Computed values

crystal, space group, system, method, remark, result
Zn2SnO4 (P4122) with Si on 6.25% of the Zn sites (1.5×10²¹ cm⁻³), -, "periodic array of neutral dopants, site beside 4 O, at the undoped r2SCAN lattice, site symmetry 2, no spin-orbit coupling", HSE06 on r²SCAN geometries, "this method missed its lab check; another form is close in energy, and other methods may prefer it", calculated doped-minus-undoped band gap difference using the host-like band edges -0.406 eV
amorphous Al2SiO5, -, "one Ne atom, at one cell's lowest site, centred 2.54 Å from the nearest atom of the undisturbed glass, closest contact Ne to O 2.61 Å", r²SCAN+rVV10, not checked against measurements; a learned potential made the glass, "solution energy E_sol (gas-phase reference, negative = bound) 0.01 eV; E_sol(with ZPE) − E_sol(without ZPE) 0.03 eV"
hexagonal La2O3, P-3m1, "Si on La's site next to a vacancy of O, charge +2, spin 1/2, on the O site with 6 La at a mean 2.73 Å, about Cs symmetry, nucleus: La with 7 O at 2.38 to 2.75 Å, 6.13 Å from the atom with the most spin", DD-PBE0 on HSE06 geometries, -, net unpaired spin inside the atomic Voronoi polyhedron 0.001 electrons
the reaction Ta(CH3)3Cl2* → Ta(CH3)3Cl* + Cl* on Al-terminated Al3Ta(110) precovered with 17.2 H per nm², -, 1.4 nm² cell, harmonic transition-state theory on r²SCAN+rVV10//rev-vdW-DF2, "the same calculation in rev-vdW-DF2 missed its lab check on clean surfaces' barriers; the surface itself rearranges; the layer rearranges into a higher form than its reference, and a lower one may exist; the barrier may be too high, as the path starts above the reactants' lowest state; the search may have missed a lower arrangement of the layer; may include a further rebuilding of the surface; may be too fast, as any rise to the separated fragments isn't counted", lg(k_fwd/s⁻¹) at 200 °C 2.4; lg(k_fwd/s⁻¹) at 300 °C 4.3; lg(k_fwd/s⁻¹) at 400 °C 5.6
the reaction Ti(cyclo[CCHCHCHCH])* → Ti* + cyclo[CCHCHCHCH]* on Al-terminated γ-TiAl(110) precovered with 15.3 Al per nm², -, 1.37 nm² cell, harmonic transition-state theory on r²SCAN+rVV10//rev-vdW-DF2, "the same calculation in rev-vdW-DF2 missed its lab check on clean surfaces' barriers; the surface itself rearranges; the layer rearranges into a higher form than its reference, and a lower one may exist; the barrier may be far too high, as the path may not begin at the reactant's lowest pose; the energy of spin polarization is rev-vdW-DF2's; only an estimate, as no saddle converged; the slab's lower magnetic state isn't used", lg(k_fwd/s⁻¹) at 200 °C -9.5; lg(k_fwd/s⁻¹) at 300 °C -5.5; lg(k_fwd/s⁻¹) at 400 °C -2.7
interstitial H in amorphous Ga-Zn oxide (Ga:Zn = 1:1), -, -, HSE06 (relaxed in HSE06), "a learned potential made the glass; the activation energy is too high, to judge by measurements", "standard deviation over samples of the long-range migration barrier from the deepest site, charge +1 0.12 eV"
Al, Fm-3m, "Ti-F complex (substitutional Ti and off-center substitutional F on two Al sites), 108-site supercell", RPBE on rescaled r²SCAN geometries, "not checked against measurements; may include binding to the vacancy beside F; the interaction reaches far, so further shells and periodic images may matter; may not be converged with the k-mesh; only an order of magnitude, with no vibrational entropy", "base-10 logarithm of the mass-action constant for pair formation at 100 °C (dilute solution, concentrations per host atom) 2.0; base-10 logarithm of the mass-action constant for pair formation at 400 °C (dilute solution, concentrations per host atom) 1.6"
near-interface H_i at the GaN(0001)/pseudomorphic Al0.5Ga0.5N interface, -, "5.1 Å into the GaN from interface 2, the N face, (000-1), of GaN against Al0.5Ga0.5N, bonded to 1 N at charge +1, bonded to 3 Ga at charge -1", HSE, one site in one model; its depth differs with its charge, "net spin magnetic moment in charge state +1 0.00 Bohr magnetons; shortest bond length of the H atom, to N, charge state +1 1.005 Å; IAO partial charge on H (charge state +1) 0.24 e"